According to ωB97M-V/SMD//B3LYP-D4, the transition state in the aqueous oxidation of the Si-Ge bond of SiH2(OH)-GeH3 (a cluster model of SiGe) by ClO⁻ (3 further explicit waters, etchant at 1 mol/L, one-step oxidation; at this point: Si-O forms, Ge-O forms, Si-Ge breaks and O-Cl breaks) has a Wiberg bond index of the Si–Ge bond to the leaving group of 0.91, a charge of the central Si in Knizia's intrinsic atomic orbital scheme of 0.92 e, a charge of the departing Ge atom in the intrinsic atomic orbital basis of 0.15 e and a WBI(Si–O, forming) of 0.21.
At the ωB97M-V/SMD//B3LYP-D4 level, the first transition state of Si-Ge bond breaking in the aqueous etching of SiGe by HF (modeled with the Si(OH)3-Ge(GeH3)3 cluster) (3 further explicit waters, etchant at 1 mol/L, associative path; at this point: Si-F forms and 2 H transfers) shows a Wiberg bond index of the Si–Ge bond to the leaving group of 0.82, a charge of the central Si in Knizia's intrinsic atomic orbital scheme of 1.61 e, a charge of the departing Ge atom in the intrinsic atomic orbital basis of -0.22 e and a WBI(Si–F, forming) of 0.35.